DFT results

We ran r2SCAN+rVV10 on amorphous silicon calcium oxynitride (Si0.94Ca0.06O0.739N0.801) (remark: a learned potential made the glass; this method failed its lab check; its conductivities tend to be low) and found that its Allen-Feldman thermal conductivity (100 K) is 0.456 W/(m K), its Allen-Feldman thermal conductivity (150 K) is 0.710 W/(m K), its Allen-Feldman thermal conductivity (200 K) is 0.901 W/(m K), its Allen-Feldman thermal conductivity (250 K) is 1.05 W/(m K), its Allen-Feldman thermal conductivity (400 K) is 1.30 W/(m K) and its Allen-Feldman thermal conductivity (500 K) is 1.40 W/(m K).
When amorphous Si59Al25La16 oxynitride with 27% N is calculated with r2SCAN+rVV10 (remark: a learned potential made the glass; this method failed its lab check; its conductivities tend to be low), the Allen-Feldman thermal conductivity (100 K) is 0.382 W/(m K), the Allen-Feldman thermal conductivity (150 K) is 0.565 W/(m K), the Allen-Feldman thermal conductivity (200 K) is 0.701 W/(m K), the Allen-Feldman thermal conductivity (250 K) is 0.800 W/(m K), the Allen-Feldman thermal conductivity (400 K) is 0.974 W/(m K) and the Allen-Feldman thermal conductivity (500 K) is 1.03 W/(m K).
When amorphous Se0.67Te0.12Sb0.11Ge0.1 is calculated with r2SCAN+rVV10 (remark: a learned potential made the glass; this method failed its lab check; its conductivities tend to be low), the Allen-Feldman thermal conductivity (600 K) is 0.140 W/(m K).
We ran r2SCAN+rVV10 on amorphous Ga30Ge30W20Zn20 oxide (remark: a learned potential made the glass; this method failed its lab check; its conductivities tend to be low) and found that its Allen-Feldman thermal conductivity (600 K) is 0.651 W/(m K).
When amorphous Zn0.64Sn0.29Ga0.07Ox is calculated with r2SCAN+rVV10 (remark: a learned potential made the glass; this method failed its lab check; its conductivities tend to be low), the Allen-Feldman thermal conductivity (100 K) is 0.468 W/(m K), the Allen-Feldman thermal conductivity (150 K) is 0.608 W/(m K), the Allen-Feldman thermal conductivity (200 K) is 0.701 W/(m K), the Allen-Feldman thermal conductivity (250 K) is 0.764 W/(m K), the Allen-Feldman thermal conductivity (400 K) is 0.860 W/(m K) and the Allen-Feldman thermal conductivity (500 K) is 0.888 W/(m K).
We ran r2SCAN+rVV10 on an amorphous solid of 80.0% TeO2, 20.0% WO3 by moles (remark: a learned potential made the glass; this method failed its lab check; its conductivities tend to be low) and found that its Allen-Feldman thermal conductivity (100 K) is 0.290 W/(m K), its Allen-Feldman thermal conductivity (150 K) is 0.370 W/(m K), its Allen-Feldman thermal conductivity (200 K) is 0.427 W/(m K), its Allen-Feldman thermal conductivity (250 K) is 0.470 W/(m K), its Allen-Feldman thermal conductivity (400 K) is 0.543 W/(m K) and its Allen-Feldman thermal conductivity (500 K) is 0.568 W/(m K).
When amorphous NbTaOx (Nb:Ta = 53:47) is calculated with r2SCAN+rVV10 (remark: a learned potential made the glass; the cells have voids; this method failed its lab check; its conductivities tend to be low), the Allen-Feldman thermal conductivity (600 K) is 0.778 W/(m K).
When amorphous SiCNH (atomic ratio Si:C:N:H = 30:17:5:48, 2.214 g/cm3) is calculated with r2SCAN+rVV10 (remark: a learned potential made the glass; this method failed its lab check; its conductivities tend to be low), the Allen-Feldman thermal conductivity (100 K) is 0.360 W/(m K), the Allen-Feldman thermal conductivity (150 K) is 0.527 W/(m K), the Allen-Feldman thermal conductivity (200 K) is 0.655 W/(m K), the Allen-Feldman thermal conductivity (250 K) is 0.758 W/(m K), the Allen-Feldman thermal conductivity (400 K) is 0.960 W/(m K) and the Allen-Feldman thermal conductivity (500 K) is 1.04 W/(m K).